Calculated properties

Crystal  Symmetry  Case  Functional  Result
TaNbN2  Pmm2  -1% biaxial strain in the (010) plane  GGA-PBE  ΔE vs. the undeformed cell 5.288 meV per atom; average in-plane stress (σxx + σyy)/2 (tensile > 0) -7.622 GPa
FeTeSe  Pmn21  +1% biaxial strain in the (001) plane  GGA-PBE  ΔE vs. the undeformed cell 2.816 meV per atom; average in-plane stress (σxx + σyy)/2 (tensile > 0) 2.446 GPa
wurtzite cadmium(II) selenide  P63mc  uniaxially strained by -0.5% along [0001]  GGA-PBE  ΔE vs. the undeformed cell 0.169 meV per atom; uniaxial tensile stress (negative in compression) -0.273 GPa
monoclinic In3Al3PAs5  Cm  uniaxial ε_[001] = -4.5%, ε⊥ = 0  PET-MAD-S 1.6 (machine-learned potential)  ΔE vs. the undeformed cell 19.23 meV per atom; uniaxial tensile stress (negative in compression) -5.625 GPa